DFT results

When La2ZnSi3 (lanthanum zinc silicide) in P-6m2, No. 187 is calculated with r2SCAN, the occupation n_3p per Si atom is 3.0 and the occupied Si 3p band center relative to the Fermi level is -3.15 eV.
We ran HSE06 on Li4FeGeO6 in C2, No. 5 and found that its calculated direct band gap is 1.82 eV.
When PdCl5 in P-1 is calculated with r2SCAN+rVV10, the magnetic moment is 0.0 μ_B/atom.
We ran r2SCAN+rVV10 shifted to the HSE06 gap on TlF4 (thallium fluoride) in C2/m, No. 12 and found that its RI at 589 nm (36° from the c axis) is 1.55, its n_b(589 nm) is 1.56 and its index of refraction at 22° to the a-axis for a wavelength of 589 nm is 1.70.